We ran GGA-PBEsol on SrPbV2O8 in No. 147 (remark: doubtful: two programs disagree under PBEsol) and found that its electron effective mass m* is 5.51 m0.